CdS (No. 194), at 3 GPa / PBE / softest optical mode frequency at q = 0 (negative if unstable) 59.77 cm^-1
Pb6S3SeTe2 (No. 10) / PET-OMat-S (machine-learned potential) / V/N 30.3 Å3/atom